- ZrSi (001) [Cmcm]/Cs2O (0001) [R-3m] contact: r²SCAN+rVV10 with HSE06 band edges (remark: this method failed a lab check: a barrier's change between two metals on one substrate) n-type barrier height 1.70 eV, p-type barrier height 0.562 eV